Simulation summary

HSE06@PBE gives a sodium-for-lithium substitution (Na_Li) (3-fold site) in WHfLi2O6 in R3, no. 146 (substituted fraction x = 1/8) a computed width of the largest electronic gap close to E_F of 4.737 eV and a computed highest occupied to lowest unoccupied eigenvalue gap of 4.737 eV.
DFT (r2SCAN) gives Bi substituting for Sr in cubic SrTiO3 in Pm-3m (1 in 8) a computed width of the largest electronic gap close to E_F of 2.504 eV and a computed highest occupied to lowest unoccupied eigenvalue gap of 0.000 eV. In experiments on undoped SrTiO3 (Pm-3m), the band gap is 3.2 eV (298 K).